Simulation summary

With PBEsol, we obtain for triclinic ordered InP0.5As0.25Sb0.25 (P1) a lattice constant a of 4.292 Å, a lattice constant b of 7.458 Å and a lattice constant c of 7.477 Å. With PBE, we obtain for monoclinic Nb1 Se4 W1 (Cm) (remark: doubtful: it includes the strain energy of another functional's geometry) an energy of formation of -0.67 eV/atom.